Q: What does rev-vdW-DF2//r2SCAN+rVV10 give for the reaction Ru(EtCp)2 → C14H17Ru* + H* (by C-H scission; Ru(EtCp)2 = bis(ethylcyclopentadienyl)ruthenium) at a full inhibitor layer of ethanol (bound by EtOH → C2H5O* + ½ H2; 4.7 per nm²) on Cu (111), bare (1.48 nm² of surface per supercell) (remark: not checked against measurements; an unconfirmed saddle; the inhibitors move aside, over an unknown barrier)?
A: The transition-state energy relative to the separated reactants is 1.29 eV, the activation barrier from the adsorbed state is 1.79 eV and the transition-state destabilization by the inhibitor (positive if raised), inhibited minus uninhibited surface at their respective best sites is 0.95 eV.